DFT-HSE06 gives the (100) facet of tetragonal TiSnO$_4$ (space group I4$_1$md) (terminated by O over TiSnO$_2$, from the bulk band edges) an E$_{vac}$ − E$_{CBM}$ of 5.06 eV.

DFT-r2SCAN gives the (100) facet of orthorhombic BaY$_4$S$_6$ (space group Cmcm) (terminated by BaY$_4$S$_6$ over BaY$_4$S$_6$) a perpendicular relaxation of the outermost barium atoms away from the slab's central plane of 0.04 Å and a perpendicular relaxation of the outermost yttrium atoms away from the slab's central plane of -0.30 Å.

DFT-r2SCAN predicts that the (0001) facet of trigonal TiCrAs$_2$ (space group P$\bar{3}$m1) (terminated by a half-occupied layer of Cr over As) has a m$_{loc}$ of the uppermost Cr sites of 3.55 μB.

DFT-r2SCAN gives a dilute Ni solute in MoRu7 (space group P-6m2) (remark: it replaces Ru) a heat of solution ΔH$_{sol}$ at the solubility limit of 0.21 eV and a volume change of -2.6 Å³ per solute atom.

r²SCAN+rVV10 predicts that the (010) surface of BaPdSb2 (space group Cmcm) (ending in Sb over Ba) has a work function Φ of 4.62 eV.

r²SCAN+rVV10 with HSE06 band edges gives Va$_{Ge}$ in monoclinic germanium phosphide (Wyckoff 4i, at 0.25 0 0.71 in direct coordinates) (remark: further charges may be stable) a zero-phonon energy for hole capture at a centre of charge -2 of 0.72 eV, a relaxation energy for hole capture in charge state -2 of 0.22 eV, an average phonon energy for hole capture in charge state -2 of 19 meV, a lower-bound Huang-Rhys factor for capture of a hole by the defect with charge -2 of 11.3, a classical barrier ΔE$_b$ for non-radiative hole capture in the -2 charge state of 0.29 eV and a vertical emission energy for radiative hole capture by the -2 state of 0.50 eV.

DFT-r2SCAN gives the (102) facet of monoclinic dibarium trisilicate (space group P2$_1$/c) (terminated by Ba over O and O) a surface formation energy of 0.80 J/m2.

DFT-HSE06 gives the (10$\bar{1}$0) facet of beta-nickel hydroxide (terminated by OH over Ni, from the bulk band edges) an E$_{vac}$ − E$_{CBM}$ of -0.03 eV.